DFT results

formula & case & theory & remark & result \\
\hline
layered hexagonal AlN co-doped with 33.3 cat% Zn and 16.7 cat% V, held flat & fully relaxed, single Al$_{24}$Zn$_{16}$V$_8$N$_{48}$ SQS & r2SCAN+rVV10 & not checked against measurements & lattice constant a 3.320 angstrom; unit-cell edge c 4.352 angstrom \\
loss of one N atom from adsorbed CH$_2$N to the surface, forming CH$_2$* and N*, on Si-terminated NiSi$_2$(111) & - & harmonic transition-state theory on RPBE//rev-vdW-DF2 & - & log10 of the rate constant of the forward reaction in s⁻¹ at 200 °C -6.5; log10 of the rate constant of the forward reaction in s⁻¹ at 300 °C -3.2; log10 of the rate constant of the forward reaction in s⁻¹ at 400 °C -0.9; log10 of the reverse rate constant in s⁻¹ at 300 °C, per site at unit coverages 7.1 \\
gas-phase reaction MgBr(OH)⁻ → Mg(OH)⁻ + Br & - & ωB97M-V//ωB97X-D3(BJ) & not checked against measurements & 0 K dissociation energy 3.61 eV \\
non-crystalline In–Ga–Zn oxide with [In]:[Ga]:[Zn] = 4:2:3 & O atom (neighbours In at 2.05 Å (which has 5 O), In at 2.10 Å (5 O), In at 2.11 Å (6 O)), non-defective cell, melt-quench realization 2 & HSE06 ΔSCF on r2SCAN geometries & not checked against measurements; a learned potential made the glass & O 1s chemical shift in binding energy, referenced to the average of all O sites in the defect-free film -0.34 eV \\
PSG with a 1:8 P:Si atomic ratio (modeled as Si$_{32}$P$_4$O$_{74}$) & reaction Si-O + HBr → Si-Br + H-O of one molecule with one Si-O bond, lowest identified by screening such bonds & r2SCAN on r2SCAN+rVV10 geometries & the same calculation in r2SCAN+rVV10 missed its lab check on reaction energies; the glass is a bond-switching model & reaction energy relative to the gas-phase molecule and the pristine glass (negative = exothermic) 0.13 eV \\
hydroxylated ZrO$_2$(-111) in the monoclinic phase, with 4.5 bridging OH/nm² & (cyclopentadienyl)trimethoxohafnium adsorbed, 1.33 nm² of surface per supercell & optB88-vdW//r2SCAN+rVV10 & not checked against measurements; includes a rearrangement of the surface & molecular adsorption energy (negative if bound) -3.30 eV \\
the gas-phase dissociation GeMe2(SiH3) → GeMe(SiH3) + CH3 & - & ωB97M-V//ωB97X-D3(BJ) & not checked against measurements & bond strength (BDE, 0 K) 2.20 eV \\
wurtzite ZnO & Li–H defect pair (Li$_\text{Zn}$–H$_\text{i}$), charge 0, C3v symmetry, local vibrational mode: the 4th highest of 5, in a phonon gap & r2SCAN meta-GGA & - & fraction of the mode's kinetic energy on one O atom 0.97 Å from the defect H atom 0.51; proportion of the vibrational mode's kinetic energy localised on the lithium of the defect 0.13; mode KE fraction on one nearby Zn 0.07; proportion of the vibrational mode's kinetic energy localised on the hydrogen of the defect 0.03; kinetic energy distribution (KED) fraction for one zinc atom 2.60 Å from the defect's lithium 0.02; kinetic energy distribution (KED) fraction for one zinc atom 2.61 Å from the defect's lithium 0.02 \\
clean Ru(0001) surface & C atom (in C14H16Ru; bonded to 3 C and Ru; one of 2 alike) of reacted Ru(EtCp)2 (split into C14H16Ru (on Ru) and 2 × H (on Ru)), 0.99 nm⁻² coverage & r2SCAN on r2SCAN+rVV10 geometries & other products may be lower & ground-state partial charge on C from Bader analysis -0.07 e \\
amorphous-phase InGaZnO$_4$ & O atom (neighbours Ga at 1.89 Å (which has 4 O), Zn at 1.98 Å (4 O), Zn at 2.07 Å (4 O), In at 2.24 Å (5 O); 3.23 Å from the defect) at an O vacancy (charge +2; the missing O was bonded to 1 In, 1 Ga and 1 Zn; nearest metals Zn at 2.0 Å, Ga at 2.3 Å, In at 2.5 Å, Ga at 3.1 Å and Ga at 3.3 Å) & r2SCAN meta-GGA & not checked against measurements; a learned potential made the glass; without the cell's charged background, about 0.2 eV higher per unit of positive charge; with the core hole its sign may differ & initial-state contribution to the O 1s binding energy shift from the average over O atoms in the defect-free film 0.94 eV; change in the atom's initial-state O 1s binding energy on introducing the defect 0.93 eV \\
reaction Rh(C2H4)2(Cp)* → Rh(cyclo[CCHCHCHCH])(C2H4)2* + H* on Rh(111) precovered with 12.7 H per nm² & slab area 1.57 × 10⁻¹⁴ cm² per cell & RPBE//rev-vdW-DF2 & the reactant is unbound in this method, so this means little & barrier height from the adsorbed reactant to the transition state 0.34 eV \\
an isolated pair of neutral Ca and Hg atoms & lowest electronic state found, relative to the separate atoms & scalar-relativistic LDA & not checked against measurements & potential energy of interaction with the atoms 1.3 Å apart 49.37 eV; potential energy of interaction with the atoms 1.4 Å apart 33.77 eV; potential energy of interaction with the atoms 1.5 Å apart 23.45 eV; potential energy of interaction with the atoms 1.6 Å apart 16.53 eV; potential energy of interaction with the atoms 1.8 Å apart 8.277 eV; potential energy of interaction with the atoms 2 Å apart 4.216 eV \\